DFT results

## Pb2SnTiO6 [Fm-3m]
r2SCAN results
hole mass (harmonic mean over directions): 0.572 m_e